Computed values

* AlInAsSb (Pmm2), neutral vacant aluminum site, 32-atom cell, μ_i = μ_i(pure element): PBE formation energy 2.70 eV